* hexagonal Ru (#194), isotropic in-plane tensile strain, (0001) orientation, out-of-plane lattice spacing optimized: r²SCAN through-thickness strain at 0.8% equibiaxial strain -0.4 %, through-thickness strain at 2% equibiaxial strain -1.1 %, through-thickness strain at 4% equibiaxial strain -2.2 %, through-thickness strain at 6% equibiaxial strain -3.4 %, through-thickness strain at 8% equibiaxial strain -4.7 %, through-thickness strain at 10% equibiaxial strain -6.1 %
* Si (#227), ordered alloy with In substituting for 1 of 16 Si atoms, F4̄3m Si₁₅In cell, zero net charge, (111)[112̄] shear deformation with all other strains free to relax: r²SCAN relative change in shear-plane spacing at 21% shear strain -0.3 %, relative change in shear-plane spacing at 24.5% shear strain -0.4 %, relative change in shear-plane spacing at 28% shear strain -0.6 %, relative change in shear-plane spacing at 31.5% shear strain -0.9 %, relative change in shear-plane spacing at 35% shear strain -1.3 %, relative change in shear-plane spacing at 38.5% shear strain -1.6 %